We ran v2-sregTM on Co2PtSiGe [Amm2] (at 2 GPa) and found that its computed energy band gap is 0.0 eV.

We ran DFT-r2SCAN on ZnCu₂GeTe₃Se [Amm2] (ordered, space group Cm, 42% unlike pairs) and found that its computed energy band gap is 0.0 eV.

We ran DFT-r2SCAN on ZnFe₂RuC [P4/mmm] (uniaxially strained by +1.2% along [001]) and found that its computed energy band gap is 0.0 eV.

We ran TASK on C₂H₈N₄O₃ [P2₁/c] (at a pressure of 1 GPa) and found that its computed energy band gap is 6.7 eV.

When CaTiF5 [C2/m] (on the lattice of CaCrF5) is calculated with DFT-HSE06, the computed energy band gap is 3.3 eV.

When Al₂Ti [Cmmm] is calculated with r²SCAN-L, the computed energy band gap is 0.0 eV.

We ran DFT-r2SCAN on NSe₂ [Im3̄] and found that its computed energy band gap is 0.3 eV.

When Pb₂GeCl₆ [R3̄m] is calculated with DD-RSH-CAM, the computed energy band gap is 4.1 eV.

When Al₆AuCuLa₆Si₄ [P6̄2m] is calculated with vdW-DF-cx, the computed energy band gap is 0.0 eV.

We ran HISS on Sc₆C [P3̄1m] and found that its computed energy band gap is 0.0 eV.

We ran HSE06+D3(BJ) on VTi₂SSe₅ [P3m1] (under +3% shear between [112̄0] and [11̄00]) and found that its computed energy band gap is 0.0 eV.

We ran MGGAC on HfLi₂K₂S₄ [C2/m] (same cell size and shape as K₂Li₂HfSe₄) and found that its computed energy band gap is 2.4 eV.

When Ni₂Ru₃Mo [Amm2] (uniaxially strained by +1% along [100]) is calculated with DFT-HSE06, the computed energy band gap is 0.0 eV.

We ran DFT-HSE06 on Pd₃Ir₃Fe [Cm] (remark: not the ground state) and found that its computed energy band gap is 0.0 eV.

We ran DFT-HSE06 on AlInS₂ [I4̄2d] and found that its computed energy band gap is 2.1 eV.

We ran DFT-HSE06 on In₅AlP₅Bi [P3m1] and found that its computed energy band gap is 0.0 eV.